When CH3CHCH2 adsorbed on Rh(211) is calculated with RPBE//rev-vdW-DF2 (remark: the same calculation in rev-vdW-DF2 missed its lab check on binding energies), the harmonic free energy of adsorption at 10 Pa (200 °C) is 0.50 eV, the harmonic free energy of adsorption at 10 Pa (300 °C) is 0.76 eV and the harmonic free energy of adsorption at 10 Pa (400 °C) is 1.01 eV. When CH3CCH adsorbed on Ni-terminated δ-Ni2Si(100) (axes b < a < c) is calculated with RPBE//rev-vdW-DF2 (remark: the same calculation in rev-vdW-DF2 missed its lab check on binding energies), the harmonic free energy of adsorption at 10 Pa (200 °C) is 0.17 eV, the harmonic free energy of adsorption at 10 Pa (300 °C) is 0.43 eV and the harmonic free energy of adsorption at 10 Pa (400 °C) is 0.69 eV. We ran optB88-vdW//rev-vdW-DF2 on HiPr-amd adsorbed on Al/Ni-terminated NiAl(110) (HiPr-amd: N,N'-diisopropylacetamidine) (remark: the same calculation in rev-vdW-DF2 missed its lab check on binding energies) and found that its harmonic free energy of adsorption at 10 Pa (200 °C) is -0.08 eV, its harmonic free energy of adsorption at 10 Pa (300 °C) is 0.22 eV and its harmonic free energy of adsorption at 10 Pa (400 °C) is 0.51 eV. When the adsorbed Si(CH$_{3}$)$_{3}$(OC(CF$_{3}$)(CHC(CF$_{3}$)(O))) species on the (111) facet of Ir is calculated with rev-vdW-DF2 (remark: this method missed its lab check on binding energies), the harmonic free energy of adsorption at 10 Pa (200 °C) is -0.45 eV, the harmonic free energy of adsorption at 10 Pa (300 °C) is -0.10 eV and the harmonic free energy of adsorption at 10 Pa (400 °C) is 0.24 eV. We ran r²SCAN+rVV10//rev-vdW-DF2 on Si3H8 adsorbed on Si-terminated ZrSi2(021) (axes c < a < b) (remark: the same calculation in rev-vdW-DF2 missed its lab check on binding energies; a pose with a barely broken bond is lower; some starts fell apart, so it may be short-lived) and found that its harmonic free energy of adsorption at 10 Pa (200 °C) is 0.58 eV, its harmonic free energy of adsorption at 10 Pa (300 °C) is 0.86 eV and its harmonic free energy of adsorption at 10 Pa (400 °C) is 1.13 eV. When CH$_{3}$F on Al/Co-terminated CoAl(110) is calculated with optB88-vdW//rev-vdW-DF2 (remark: the same calculation in rev-vdW-DF2 missed its lab check on binding energies), the harmonic free energy of adsorption at 10 Pa (200 °C) is 0.72 eV, the harmonic free energy of adsorption at 10 Pa (300 °C) is 0.91 eV and the harmonic free energy of adsorption at 10 Pa (400 °C) is 1.10 eV. When HCl on the (0001) surface of cobalt is calculated with optB88-vdW//rev-vdW-DF2 (remark: the same calculation in rev-vdW-DF2 missed its lab check on binding energies), the harmonic free energy of adsorption at 10 Pa (200 °C) is 0.68 eV, the harmonic free energy of adsorption at 10 Pa (300 °C) is 0.86 eV and the harmonic free energy of adsorption at 10 Pa (400 °C) is 1.04 eV. We ran rev-vdW-DF2 on cyclo[CH(SiH3)CHCHCHCH] adsorbed on Si-terminated TaSi2(10-12) (remark: this method missed its lab check on binding energies; an adsorbed state has a lower form, perhaps behind a barrier; some starts fell apart, so it may be short-lived) and found that its harmonic free energy of adsorption at 10 Pa (200 °C) is 0.28 eV, its harmonic free energy of adsorption at 10 Pa (300 °C) is 0.57 eV and its harmonic free energy of adsorption at 10 Pa (400 °C) is 0.86 eV. We ran rev-vdW-DF2 on N2 adsorbed on Si-terminated Mo5Si3(110) (remark: this method missed its lab check on binding energies) and found that its harmonic free energy of adsorption at 10 Pa (200 °C) is 0.63 eV, its harmonic free energy of adsorption at 10 Pa (300 °C) is 0.85 eV and its harmonic free energy of adsorption at 10 Pa (400 °C) is 1.08 eV. We ran optB88-vdW//rev-vdW-DF2 on NH3 adsorbed on Si-terminated HfSi(210) (axes b < c < a) (remark: the same calculation in rev-vdW-DF2 missed its lab check on binding energies) and found that its harmonic free energy of adsorption at 10 Pa (200 °C) is -0.20 eV, its harmonic free energy of adsorption at 10 Pa (300 °C) is 0.01 eV and its harmonic free energy of adsorption at 10 Pa (400 °C) is 0.22 eV. We ran r²SCAN+rVV10//rev-vdW-DF2 on ZnF$_{2}$ on the (0001) surface of ruthenium (remark: the same calculation in rev-vdW-DF2 missed its lab check on binding energies) and found that its harmonic free energy of adsorption at 10 Pa (200 °C) is -1.14 eV, its harmonic free energy of adsorption at 10 Pa (300 °C) is -0.91 eV and its harmonic free energy of adsorption at 10 Pa (400 °C) is -0.68 eV. When CH$_{3}$CHCH$_{2}$ on the (110) surface of molybdenum is calculated with rev-vdW-DF2 (remark: this method missed its lab check on binding energies), the harmonic free energy of adsorption at 10 Pa (200 °C) is -0.46 eV, the harmonic free energy of adsorption at 10 Pa (300 °C) is -0.19 eV and the harmonic free energy of adsorption at 10 Pa (400 °C) is 0.08 eV. When HCHO adsorbed on Ni(111) is calculated with r²SCAN+rVV10//rev-vdW-DF2 (remark: the same calculation in rev-vdW-DF2 missed its lab check on binding energies), the harmonic free energy of adsorption at 10 Pa (200 °C) is -0.02 eV, the harmonic free energy of adsorption at 10 Pa (300 °C) is 0.24 eV and the harmonic free energy of adsorption at 10 Pa (400 °C) is 0.49 eV. When a cyclo[CH(SiCl$_{3}$)CHCHCHCH] adsorbate on PtSi(011) with Si termination (axes b < a < c) is calculated with r²SCAN+rVV10//rev-vdW-DF2 (remark: the same calculation in rev-vdW-DF2 missed its lab check on binding energies), the harmonic free energy of adsorption at 10 Pa (200 °C) is -1.00 eV, the harmonic free energy of adsorption at 10 Pa (300 °C) is -0.69 eV and the harmonic free energy of adsorption at 10 Pa (400 °C) is -0.38 eV. We ran r²SCAN+rVV10//rev-vdW-DF2 on SiH3CH3 adsorbed on Si-terminated C49-TiSi2(021) (axes a < c < b) (remark: the same calculation in rev-vdW-DF2 missed its lab check on binding energies) and found that its harmonic free energy of adsorption at 10 Pa (200 °C) is 0.79 eV, its harmonic free energy of adsorption at 10 Pa (300 °C) is 1.01 eV and its harmonic free energy of adsorption at 10 Pa (400 °C) is 1.23 eV. We ran rev-vdW-DF2 on Al(CH3)2Cp adsorbed on Al-terminated γ-TiAl(110) (remark: this method missed its lab check on binding energies; some starts fell apart, so it may be short-lived) and found that its harmonic free energy of adsorption at 10 Pa (200 °C) is 0.35 eV, its harmonic free energy of adsorption at 10 Pa (300 °C) is 0.66 eV and its harmonic free energy of adsorption at 10 Pa (400 °C) is 0.95 eV. We ran r²SCAN+rVV10//rev-vdW-DF2 on H2O adsorbed on Mo/Si-terminated tetragonal MoSi2(110) (remark: the same calculation in rev-vdW-DF2 missed its lab check on binding energies) and found that its harmonic free energy of adsorption at 10 Pa (200 °C) is 0.27 eV, its harmonic free energy of adsorption at 10 Pa (300 °C) is 0.48 eV and its harmonic free energy of adsorption at 10 Pa (400 °C) is 0.69 eV. When C$_{2}$H$_{2}$ on the (111) surface of platinum is calculated with r²SCAN+rVV10//rev-vdW-DF2 (remark: the same calculation in rev-vdW-DF2 missed its lab check on binding energies), the harmonic free energy of adsorption at 10 Pa (200 °C) is -1.79 eV, the harmonic free energy of adsorption at 10 Pa (300 °C) is -1.53 eV and the harmonic free energy of adsorption at 10 Pa (400 °C) is -1.27 eV. We ran r²SCAN+rVV10//rev-vdW-DF2 on the adsorbed Si(CH$_{3}$)$_{3}$(OC(CF$_{3}$)(CHC(CF$_{3}$)(O))) species on the (111) facet of Cu (remark: the same calculation in rev-vdW-DF2 missed its lab check on binding energies) and found that its harmonic free energy of adsorption at 10 Pa (200 °C) is -0.04 eV, its harmonic free energy of adsorption at 10 Pa (300 °C) is 0.28 eV and its harmonic free energy of adsorption at 10 Pa (400 °C) is 0.60 eV. We ran RPBE//rev-vdW-DF2 on Cl_ad on the Al/Rh-terminated (110) facet of RhAl (remark: the same calculation in rev-vdW-DF2 missed its lab check on binding energies) and found that its harmonic free energy of adsorption at 10 Pa (200 °C) is -2.01 eV, its harmonic free energy of adsorption at 10 Pa (300 °C) is -1.81 eV and its harmonic free energy of adsorption at 10 Pa (400 °C) is -1.61 eV. When WI4 adsorbed on W(110) is calculated with r²SCAN+rVV10//rev-vdW-DF2 (remark: the same calculation in rev-vdW-DF2 missed its lab check on binding energies; some starts fell apart, so it may be short-lived), the harmonic free energy of adsorption at 10 Pa (200 °C) is -6.22 eV, the harmonic free energy of adsorption at 10 Pa (300 °C) is -5.92 eV and the harmonic free energy of adsorption at 10 Pa (400 °C) is -5.62 eV. We ran rev-vdW-DF2 on SiCl$_{4}$/IrSi(011), Si-terminated, axes b < a < c (remark: this method missed its lab check on binding energies) and found that its harmonic free energy of adsorption at 10 Pa (200 °C) is 0.74 eV, its harmonic free energy of adsorption at 10 Pa (300 °C) is 0.97 eV and its harmonic free energy of adsorption at 10 Pa (400 °C) is 1.19 eV. When SiCl$_{2}$F$_{2}$ on Co/Si-terminated CoSi(100) is calculated with r²SCAN+rVV10//rev-vdW-DF2 (remark: the same calculation in rev-vdW-DF2 missed its lab check on binding energies; an adsorbed state has a lower form, perhaps behind a barrier; the slab's lower magnetic state isn't used), the harmonic free energy of adsorption at 10 Pa (200 °C) is 0.61 eV, the harmonic free energy of adsorption at 10 Pa (300 °C) is 0.85 eV and the harmonic free energy of adsorption at 10 Pa (400 °C) is 1.09 eV. We ran rev-vdW-DF2 on SiHCl3 adsorbed on Si-terminated TiSi(210) (axes b < c < a) (remark: this method missed its lab check on binding energies; some starts fell apart, so it may be short-lived) and found that its harmonic free energy of adsorption at 10 Pa (200 °C) is -0.20 eV, its harmonic free energy of adsorption at 10 Pa (300 °C) is 0.06 eV and its harmonic free energy of adsorption at 10 Pa (400 °C) is 0.31 eV. We ran r²SCAN+rVV10//rev-vdW-DF2 on SiHBr$_{3}$ adsorbed on the Si-terminated Mo$_{3}$Si(110) surface (remark: the same calculation in rev-vdW-DF2 missed its lab check on binding energies; some starts fell apart, so it may be short-lived) and found that its harmonic free energy of adsorption at 10 Pa (200 °C) is 0.64 eV, its harmonic free energy of adsorption at 10 Pa (300 °C) is 0.89 eV and its harmonic free energy of adsorption at 10 Pa (400 °C) is 1.15 eV. When atomic Cl adsorbed on Mo/N-terminated β-Mo2N(001) is calculated with r²SCAN+rVV10//rev-vdW-DF2 (remark: the same calculation in rev-vdW-DF2 missed its lab check on binding energies), the harmonic free energy of adsorption at 10 Pa (200 °C) is -3.41 eV, the harmonic free energy of adsorption at 10 Pa (300 °C) is -3.20 eV and the harmonic free energy of adsorption at 10 Pa (400 °C) is -3.00 eV. We ran r²SCAN+rVV10//rev-vdW-DF2 on AlH2Cp adsorbed on Al-terminated Al3Ta(110) (remark: the same calculation in rev-vdW-DF2 missed its lab check on binding energies) and found that its harmonic free energy of adsorption at 10 Pa (200 °C) is -1.33 eV, its harmonic free energy of adsorption at 10 Pa (300 °C) is -1.05 eV and its harmonic free energy of adsorption at 10 Pa (400 °C) is -0.76 eV. We ran optB88-vdW//rev-vdW-DF2 on C$_{2}$H$_{2}$ on N/Ti-terminated TiN(100) (remark: the same calculation in rev-vdW-DF2 missed its lab check on binding energies) and found that its harmonic free energy of adsorption at 10 Pa (200 °C) is 0.56 eV, its harmonic free energy of adsorption at 10 Pa (300 °C) is 0.81 eV and its harmonic free energy of adsorption at 10 Pa (400 °C) is 1.06 eV. When EtCpH adsorbed on Ru/Si-terminated CsCl-type RuSi(110) (EtCpH: 1-ethylcyclopentadiene) is calculated with rev-vdW-DF2 (remark: this method missed its lab check on binding energies), the harmonic free energy of adsorption at 10 Pa (200 °C) is 0.01 eV, the harmonic free energy of adsorption at 10 Pa (300 °C) is 0.31 eV and the harmonic free energy of adsorption at 10 Pa (400 °C) is 0.60 eV. When AlCl2F* on Al/Ir-terminated IrAl(110) is calculated with optB88-vdW//rev-vdW-DF2 (remark: the same calculation in rev-vdW-DF2 missed its lab check on binding energies), the harmonic free energy of adsorption at 10 Pa (200 °C) is -0.90 eV, the harmonic free energy of adsorption at 10 Pa (300 °C) is -0.63 eV and the harmonic free energy of adsorption at 10 Pa (400 °C) is -0.37 eV. We ran r²SCAN+rVV10//rev-vdW-DF2 on Al(CH3CH(CH2)CH3)2(N(CH3)2) adsorbed on Al/Sc-terminated Al3Sc(111) (remark: the same calculation in rev-vdW-DF2 missed its lab check on binding energies) and found that its harmonic free energy of adsorption at 10 Pa (200 °C) is -0.51 eV, its harmonic free energy of adsorption at 10 Pa (300 °C) is -0.19 eV and its harmonic free energy of adsorption at 10 Pa (400 °C) is 0.13 eV. We ran optB88-vdW//rev-vdW-DF2 on CH$_{3}$CHCH$_{2}$ adsorbed on the Si-terminated NbSi$_{2}$(10$\bar{1}$2) surface (remark: the same calculation in rev-vdW-DF2 missed its lab check on binding energies) and found that its harmonic free energy of adsorption at 10 Pa (200 °C) is 0.30 eV, its harmonic free energy of adsorption at 10 Pa (300 °C) is 0.58 eV and its harmonic free energy of adsorption at 10 Pa (400 °C) is 0.85 eV.